Calculations on MgNb4VO12 (space group P1) with r2SCAN+U yield a mean electron effective mass of 2.60 m_e. Calculations on TlPCl3 (space group P-1) with r2SCAN+rVV10 yield a mean electron effective mass of 0.25 m_e. Calculations on Ca(H2PO4)2·H2O (space group P-1) with r2SCAN+rVV10 yield a mean electron effective mass of 0.59 m_e. Calculations on disodium molybdate (Na2MoO4) (space group Fddd) with r²SCAN yield a mean electron effective mass of 2.40 m_e. Calculations on tetragonal zirconium oxide sulfide with r²SCAN yield a mean electron effective mass of 0.44 m_e. With r²SCAN, we obtain for Al2VS4 (space group C2/m) a mean electron effective mass of 0.92 m_e. Calculations on CdCr2Se3S (space group Imm2) with r²SCAN yield a mean electron effective mass of 0.62 m_e. With r²SCAN, we obtain for vuagnatite (CaAlSiO4(OH)) a mean electron effective mass of 0.44 m_e. Calculations on RbKNbCl6 (space group P-31c) with r2SCAN+rVV10 yield a mean electron effective mass of 13.00 m_e. With r²SCAN, we obtain for CaPdSeO6 (space group P312) a mean electron effective mass of 3.60 m_e. Calculations on Sr2MnSnSe5 (space group Cmc21) with r2SCAN+rVV10 yield a mean electron effective mass of 0.24 m_e. With r2SCAN+rVV10, we obtain for LiSc2Br6 (space group C2/c) a mean electron effective mass of 2.60 m_e. Calculations on In2V2O7 (space group Fd-3m) with r2SCAN+U yield a mean electron effective mass of 0.68 m_e. Calculations on cerium fluorosulfide (CeSF) (space group P4/nmm) with r²SCAN yield a mean electron effective mass of 0.40 m_e. Calculations on Na2SrWF8 (space group Pmmm) with r2SCAN+U yield a mean electron effective mass of 1.90 m_e. Calculations on NaPrTe2 (space group Fd-3m) with r2SCAN+rVV10 yield a mean electron effective mass of 0.42 m_e. With r²SCAN, we obtain for Pb2LuAl3O8 (space group Pn-3m) a mean electron effective mass of 0.74 m_e. Calculations on Sr2Cu2HfSe5 (space group C2/m) with r²SCAN yield a mean electron effective mass of 0.45 m_e. With r²SCAN, we obtain for hafnium monosulfide (HfS) (space group I4_1md) a mean electron effective mass of 0.34 m_e. With r²SCAN, we obtain for PmO(OH) (space group P2_1/m) a mean electron effective mass of 0.49 m_e. Calculations on La2ZnPtO6 (space group C2/m) with r²SCAN yield a mean electron effective mass of 1.20 m_e. Calculations on Ag3SeF (space group P2_1/c) with r²SCAN yield a mean electron effective mass of 0.27 m_e. Calculations on Ca2NpO4 (space group Pbam) with r²SCAN yield a mean electron effective mass of 6.10 m_e. With r2SCAN+U+rVV10, we obtain for NiS2O6 (space group R3) a mean electron effective mass of 29.00 m_e.